Task: estimate the RPBE//rev-vdW-DF2 result for the reaction Ru(chd)(CO)3(g) → Ru(s) + C6H6(g) + 3 CO(g) + H2(g) (chd: 1,3-cyclohexadiene) (remark: this method missed its lab check, putting depositions too far uphill).
Answer: ΔE_rxn (electronic) 2.16 eV, ΔrG at 200 °C, pi = 1 bar for every gas -0.88 eV, ΔrG at 300 °C, pi = 1 bar for every gas -1.43 eV and ΔrG at 400 °C, pi = 1 bar for every gas -1.98 eV